ωB97M-V//r2SCAN+rVV10 gives the reaction OH* + nPrCOOH → C4H7O2* + H2O (nPrCOOH = butanoic acid) on amorphous SiO₂ with 4.1 OH/nm² (1.45 nm² cell) (remark: r2SCAN+rVV10 missed its lab check on barriers; one patch of a glass that a learned potential made; the slab has a lower form) an activation barrier (from the adsorbed state) of 1.17 eV and a transition-state energy (relative to the separated reactants) of -0.14 eV.

PBEsol (partly with r2SCAN force constants) + T-matrix and Boltzmann transport gives Al on a lattice site in diamond (carbon) (charge +1, 2 unpaired electrons, no free-carrier scattering) (remark: the same calculation in r2SCAN missed its lab check on dopants that give free carriers; leaves out scattering by the defect's spin or reorientation; rough, as its spin state depends on the k-points) a lattice thermal conductivity at 300 K (1e17 defects/cm³) of 2300 W/(m K), a lattice thermal conductivity at 300 K (1e18 defects/cm³) of 2150 W/(m K), a lattice thermal conductivity at 300 K (1e19 defects/cm³) of 1510 W/(m K), a lattice thermal conductivity at 300 K (1e20 defects/cm³) of 636 W/(m K) and a lattice thermal conductivity at 300 K (1e21 defects/cm³) of 221 W/(m K).

GGA-PBEsol gives a Σ19 (116)[11̄0] symmetric tilt bicrystal of bcc Mo with H at the grain boundary (1.63 solute atoms per nm²) (remark: the same calculation in r2SCAN missed its lab check) a segregation energy from its most stable site in bulk Mo (negative if bound) (most stable site) of -0.94 eV.

r²SCAN predicts that the B–Ti complex (B_{Si}–Ti_{Si}) in beta-silicon nitride (charge -1, Cs symmetry, local vibrational mode: the highest of 3, mostly of atoms other than the defect's B, in a phonon gap) (remark: its lab check passed, but had no case like this) has an isotope shift of the harmonic wavenumber (¹⁰B in place of ¹¹B at the defect's B) of 1.7 cm-1 and an isotope shift of the harmonic wavenumber (¹⁵N in place of ¹⁴N at an N 1.67 Å from the defect's B) of -8.6 cm-1.

LAK on r2SCAN geometries predicts that an In atom (neighbours O at 2.09, 2.09, 2.12, 2.13 and 2.23 Å; nearest metal Ga at 2.98 Å; 2.83 Å from the defect) at interstitial H (charge 0; as H on metal; nearest metals Zn at 1.7 Å, In at 2.6 Å, In at 2.8 Å, In at 3.0 Å and Ga at 3.2 Å) in amorphous InGaZnO₄ with a low mass density of 4.75 g cm⁻³ (remark: a learned potential made the glass; the structure isn't a minimum in HSE06; this form is never the stable one in HSE06) has a net s spin on the atom (in its PAW sphere) of -0.002 electrons, a net p spin on the atom (in its PAW sphere) of -0.002 electrons and a net d spin on the atom (in its PAW sphere) of 0.000 electrons.

HSE06 on r2SCAN+rVV10 geometries gives tetragonal (P42/nmc) Hf₀.₅Zr₀.₅O₂ co-doped with 3.12 at.% Y and 3.12 at.% Ta (cation basis) (stress-free, one quasi-random Hf15Zr15YTaO64 cell) (remark: the same calculation in r2SCAN+rVV10 missed its lab check) an energy relative to the polar Pca21 phase of 49.1 meV per formula unit.

HSE06 on r2SCAN+rVV10 geometries gives h-BN-like AlN constrained to flat layers with 50% cation-site Sc forming continuous columns along [0001] (stress-free, Al24Sc24N48 cell) (remark: not checked against measurements) an energy relative to the wurtzite phase of 37.3 meV per formula unit.

PBE0-D3(BJ)//ωB97X-D3(BJ) gives the gas-phase dissociative ionization e⁻ + NEtMe → MeN=CH2⁺ + CH3 + 2 e⁻ (parent molecule: ethylmethylaminyl radical) (remark: not checked against measurements) a thermochemical threshold energy at 0 K of 10.00 eV.

optB88-vdW//rev-vdW-DF2 predicts that the reaction NbBr5* + H* → NbBr4* + HBr* on Si-terminated NbSi2(10-12) (remark: the same calculation in rev-vdW-DF2 missed its lab check; a lower path, on which other bonds change too, may exist; probably too high; only an estimate, as no saddle converged; further bonds break past the saddle) has an activation barrier from the separately adsorbed reactants of 1.55 eV.

transition-state theory on ωB97M(2)//PBE0-D3(BJ) gives the gas-phase reaction Ga(tBu)3 + HF → Ga(tBu)2F + isobutane (remark: not checked against measurements; the barrier from the reactants' complex may be much higher) a log10 of the rate per molecule in s⁻¹ under 100 Pa of the co-reactant (200 °C) of 1.2, a log10 of the rate per molecule in s⁻¹ under 100 Pa of the co-reactant (300 °C) of 1.5 and a log10 of the rate per molecule in s⁻¹ under 100 Pa of the co-reactant (400 °C) of 1.7.

PBEsol on rescaled r2SCAN geometries gives a freestanding (100) thin film (t = 0.75 nm) of cubic RuAl (ruthenium aluminide) (Pm3̄m) (5 atomic layers, both faces Al-terminated, with 5.6 F atoms/nm² adsorbed in an ordered layer on the top face, 300 K, current along [011]) (remark: not checked against measurements) a ballistic conductance per width (Fermi level shifted by -0.2 eV) of 8.22 G₀/nm, a ballistic conductance per width (Fermi level shifted by -0.1 eV) of 7.39 G₀/nm, a ballistic conductance per width (Fermi level shifted by +0.1 eV) of 5.42 G₀/nm and a ballistic conductance per width (Fermi level shifted by +0.2 eV) of 5.33 G₀/nm.

a collision-limit estimate on PBE0-D3(BJ) gives the gas-phase reaction Ru(C6H6)(C4H6) → Ru(C6H6) + butadiene (C4H6: butadiene) (remark: not checked against measurements) a log10 of an upper bound on the high-pressure rate constant in s⁻¹ (200 °C) of -17.6, a log10 of an upper bound on the high-pressure rate constant in s⁻¹ (300 °C) of -11.0 and a log10 of an upper bound on the high-pressure rate constant in s⁻¹ (400 °C) of -6.4.

GGA-PBEsol gives (0001) cleavage through a layer of interstitial H in hexagonal Co (cobalt) (P6₃/mmc) (6.37 H per nm² or 1 per 3 primitive cells of the plane, neutral cell, cut between atomic planes 1.98 Å apart) a traction (at a rigid opening of 0.25 Å) of 27.3 GPa, a traction (at a rigid opening of 0.45 Å) of 33.5 GPa, a traction (at a rigid opening of 0.52 Å) of 33.8 GPa, a traction (at a rigid opening of 0.65 Å) of 32.8 GPa, a traction (at a rigid opening of 0.9 Å) of 27.4 GPa and a traction (at a rigid opening of 1.4 Å) of 15.3 GPa.

r2SCAN + SOC + Boltzmann transport with a constant mean free path gives tetragonal Pd₅InP (P4/mmm) (r2SCAN structure) (remark: the same calculation in r2SCAN missed its lab check; a component's sign depends on the scattering that is assumed) an ordinary weak-field Hall coefficient at 295 K (negative if electron-like) (field along a) of -2.56 ×10⁻¹⁰ m³/C, an ordinary weak-field Hall coefficient at 295 K (negative if electron-like) (field along c) of 4.51 ×10⁻¹⁰ m³/C and an ordinary weak-field Hall coefficient at 295 K (negative if electron-like) (averaged over directions) of -0.202 ×10⁻¹⁰ m³/C.

r2SCAN-D4//ωB97X-D3(BJ) gives the gas-phase dissociation BF3(SMe2) → BF3 + Me2S (remark: not checked against measurements) a bond dissociation energy at 0 K of 0.51 eV.

PBEsol (partly with r2SCAN force constants) + T-matrix and Boltzmann transport predicts that a P-on-O substitution in α-gallium oxide (R3̄c) (charge -1, no free-carrier scattering, 1e20 defects/cm³) (remark: the same calculation in r2SCAN missed its lab check on dopants that give free carriers; the defect's scattering is probably a little low) has a lattice thermal conductivity at 300 K (perpendicular to c) of 11.9 W/(m K) and a lattice thermal conductivity at 300 K (along c) of 12.5 W/(m K).

r2SCAN-D4//ωB97X-D3(BJ) predicts that the exchange reaction CuCl(g) + BH₃(g) → CuH(g) + BH₂Cl(g) (remark: not checked against measurements) has a reaction enthalpy at 298 K of 8.2 kJ/mol.

ωB97M-V//ωB97X-D3(BJ) gives the gas-phase dissociative ionization e⁻ + FeF2(CO)3 → FeF2(CO)2⁺ + CO + 2 e⁻ (remark: not checked against measurements; a ground state's spin is unsure) a thermochemical threshold energy at 0 K of 9.48 eV.

RPBE//rev-vdW-DF2 predicts that the formation of Mo(HCl)(NH₂)* from Mo(NH₃)Cl* on the Mo/N-terminated (001) surface of β-Mo₂N (remark: only an estimate, as no saddle converged) has an activation barrier from the adsorbed reactant of 2.02 eV.

r2SCAN+rVV10 gives W6 cluster on Ti(0001) (lowest form found, unreacted with the surface) (remark: this method missed its lab check; rests on an intact structure that is metastable against reacting with the surface; the slab's magnetism may be an artefact) a binding energy per atom against isolated adatoms (positive if bound) of 1.19 eV, an energy to detach one atom as an isolated adatom of 1.45 eV, an energy per atom relative to the bulk metal of 1.68 eV, a binding energy per atom against free atoms (positive if bound) of 6.67 eV, an energy to split into adsorbed clusters of 4 and 2 atoms of 1.61 eV and an energy to split into adsorbed clusters of 3 and 3 atoms of 1.35 eV.

r2SCAN-D4/SMD//B3LYP-D4 predicts that the cleavage of the Si–N bond by aqueous HF₂⁻ in the Si(CH₃)₂(NH₂)-NHSiH₃ cluster model of SiCN (3 further explicit waters, etchant at 1 mol/L, associative path) (remark: this method missed its lab check; the change with temperature is unreliable; probably overstates the barrier, as another protonated group would leave first; ωB97M-V's Si-N barriers are far below those from measured etch rates) has a log10 of the Eyring rate per bond in s⁻¹ (80 °C, 1 mol/L of etchant) of 2.4.

scalar-relativistic MP2 gives an isolated pair of neutral Sr and Nb atoms (lowest electronic state found, spin-unrestricted) (remark: unlike r2SCAN's) a net number of unpaired spins (1.8 Å apart) of 1 and a net number of unpaired spins (2 Å apart) of 1.

r²SCAN predicts that Cl on O's site in monoclinic ZrO2 (P21/c) (in its lowest form at each charge) (remark: not checked against measurements) has a relaxation volume (charge 0) of 4.3 Å³.

PBE0-D3(BJ)//ωB97X-D3(BJ) gives the gas-phase insertion Si(CH3)3(N(CH3)2) + SiF2 → CH3N(CH3)Si(CH3)2SiF2CH3 a reaction enthalpy at 298 K of -149.7 kJ/mol.